Task: estimate the TASK result for NbTlBa₂O₆ (space group R-3, No. 148) (uniaxial [0001] strain of -0.8%) (remark: doubtful).
Answer: mh* (harmonic average over directions) 0.703 m₀

Q: What does PBEsol give for RbPH (space group P1, No. 1) (remark: doubtful)?
A: The mh* (harmonic average over directions) is 2.355 m₀.

Q: What does r2SCAN+D3(BJ) give for Mo₂WSe₄Te₂ (space group P3m1, No. 156) (uniaxial [11-20] strain of +2.4%)?
A: The mh* (harmonic average over directions) is 0.796 m₀, the energy relative to the unstrained structure is 5.789 meV per atom and the uniaxial stress (+ tensile, − compressive) is 3.435 GPa.

Q: What does r2SCAN give for InGaN2 (space group P-3m1)?
A: The mh* (harmonic average over directions) is 0.629 m₀.

Q: What does r2SCAN give for Cd2SnSe3S (space group Cm) (+2.4% uniaxial strain along [001])?
A: The mh* (harmonic average over directions) is 0.430 m₀, the energy relative to the unstrained structure is 1.859 meV per atom and the uniaxial stress (+ tensile, − compressive) is 0.929 GPa.

Task: estimate the r2SCAN result for Pb3CdTe4 (space group R-3m) (+2.4% biaxial strain in the (0001) plane).
Answer: mh* (harmonic average over directions) 0.267 m₀, energy relative to the unstrained structure 7.284 meV per atom and mean in-plane stress σ∥ (positive = tensile) 1.445 GPa

Task: estimate the BEEF-vdW result for C₇H₁₀Se₅ (space group P1, No. 1) (remark: doubtful).
Answer: mh* (harmonic average over directions) 3.255 m₀

Q: What does PBEsol give for gallium(III) oxide (space group C2/m, No. 12)?
A: The mh* (harmonic average over directions) is 2.780 m₀.

Q: What does LDA give for CaTe₂O₅ (space group C2/c, No. 15)?
A: The mh* (harmonic average over directions) is 2.002 m₀.

Q: What does PBEsol give for AgGaSeSO8 (space group C2/m) (C2/m order with 100% unlike pairs) (remark: doubtful)?
A: The mh* (harmonic average over directions) is 4.872 m₀.

Task: estimate the PBEsol result for Pb₄Cs₄I₃Cl₉ (space group Pm, No. 6) (biaxially strained by +1% in the (100) plane).
Answer: mh* (harmonic average over directions) 1.706 m₀, energy relative to the unstrained structure 0.367 meV per atom and mean in-plane stress σ∥ (positive = tensile) 0.192 GPa

Task: estimate the TASK result for Zn₃Hg₂S₂Se₃ (space group Imm2, No. 44).
Answer: mh* (harmonic average over directions) 0.345 m₀

Task: estimate the r2SCAN+D3(BJ) result for Bi₄RuBr₂ (space group I4/m, No. 87) (biaxially strained by +2% in the (110) plane) (remark: doubtful: the cells may differ in a second way, such as a distortion that only some of them made, so their differences needn't come from the stated change).
Answer: mh* (harmonic average over directions) 2.931 m₀, energy relative to the unstrained structure 2.123 meV per atom and mean in-plane stress σ∥ (positive = tensile) 0.723 GPa

Q: What does r2SCAN give for Rb2K2MgBi2 (space group R-3m)?
A: The mh* (harmonic average over directions) is 1.384 m₀.

Task: estimate the PBEsol+SOC result for CuPt-ordered Ga₂PAs (at a pressure of 1 GPa).
Answer: mh* (harmonic average over directions) 0.142 m₀

Q: What does r2SCAN give for HfSeBr₂ (space group R3m, No. 160)?
A: The mh* (harmonic average over directions) is 2.142 m₀.

Task: estimate the rVV10 result for hexagonal close-packed argon (at a pressure of 2 GPa).
Answer: mh* (harmonic average over directions) 1.852 m₀

Task: estimate the GAM result for NiN₄H₆O₄ (space group C2/m, No. 12) (at a pressure of 4 GPa) (remark: doubtful).
Answer: mh* (harmonic average over directions) 7.718 m₀

Task: estimate the SCAN+rVV10 result for wurtzite ZnO (space group P63mc) (-2.4% biaxial strain in the (10-10) plane).
Answer: mh* (harmonic average over directions) 0.559 m₀, energy relative to the unstrained structure 8.818 meV per atom and mean in-plane stress σ∥ (positive = tensile) -4.691 GPa
Measurements on unstrained ZnO (wurtzite, P63mc) find a hole mass of 0.59 m_e (single value).

Q: What does PBEsol give for delafossite CuScO₂ (space group R-3m, No. 166) (biaxially strained by +1.5% in the (11-20) plane) (remark: doubtful)?
A: The mh* (harmonic average over directions) is 0.925 m₀.

Q: What does rVV10 give for C3H3BrO2 (space group Cmc21) (at 1 GPa)?
A: The mh* (harmonic average over directions) is 4.119 m₀ and the median optical transition energy is 7.678 eV.

Task: estimate the PBEsol result for a sheet of BiSbS3.
Answer: mh* (harmonic average over directions) 0.710 m₀

Task: estimate the r2SCAN result for ScInO₃ (space group R3m, No. 160) (remark: doubtful).
Answer: mh* (harmonic average over directions) 0.782 m₀

Q: What does WC give for VGaMg₂O₆ (space group R3, No. 146) (at the lattice parameters of Mg₂InVO₆)?
A: The mh* (harmonic average over directions) is 1.606 m₀.